Calculated properties

| Formula | System | Theory | Remark | Result |
|---|---|---|---|---|
| F on O's site in amorphous In-Zn oxide (In:Zn = 1:2) | Fermi level at the conduction band minimum, against ½F2 and ½O2 | HSE06 | a learned potential made the glass; not checked against measurements; some sites trap no further electrons | standard deviation of the formation energy over sites, charge state +1 0.33 eV |
| amorphous indium tin oxide (In:Sn = 1:1 in atomic ratio) with interstitial hydrogen | Fermi level at the conduction band minimum, against ½H2 | HISS | a learned potential made the glass; not checked against measurements; some of its traps are shallow in r2SCAN, and may ionise in a larger cell | standard deviation of the formation energy over sites, charge state -1 0.49 eV |
| H interstitial in 3:1:2 (In:Hf:Zn) amorphous In-Hf-Zn oxide | Fermi level at the conduction band minimum, against ½H2 | HSE06 | a learned potential made the glass; not checked against measurements; some of its traps are shallow in r2SCAN, and may ionise in a larger cell | standard deviation of the formation energy over sites, charge state -1 0.37 eV |
| single H trapped at an O vacancy in amorphous In–Zn–O with an In:Zn cation ratio of 5:1 | Fermi level at the conduction band minimum, against ½O2 and ½H2 | r2SCAN | a learned potential made the glass; not checked against measurements; some of its traps are shallow in r2SCAN, and may ionise in a larger cell; at some sites another trap is over 1 eV lower | standard deviation of the formation energy over sites, charge state -1 0.55 eV |
| an O vacancy holding one H in amorphous In-Y oxide (In:Y = 5:1) | Fermi level at the conduction band minimum, against ½O2 and ½H2 | HSE06 | a learned potential made the glass; not checked against measurements | standard deviation of the formation energy over sites, charge state +1 0.22 eV |
| hydrogen-occupied oxygen vacancy (one H) in a-Al-Sn-Zn-O, metal atomic ratio Al:Sn:Zn = 1:2:4 | Fermi level at the conduction band minimum, against ½O2 and ½H2 | HISS | a learned potential made the glass; not checked against measurements | standard deviation of the formation energy over sites, charge state +1 0.20 eV |
| amorphous indium gallium oxide (In:Ga = 1:2 in atomic ratio) with interstitial chlorine | Fermi level at the conduction band minimum, against ½Cl2 | HISS | a learned potential made the glass; not checked against measurements | standard deviation of the formation energy over sites, charge state -1 0.15 eV |
| F interstitial in 1:1:4 (In:Ga:Zn) amorphous In-Ga-Zn oxide | Fermi level at the conduction band minimum, against ½F2 | DD-PBE0 | a learned potential made the glass; not checked against measurements | standard deviation of the formation energy over sites, charge state -1 0.23 eV |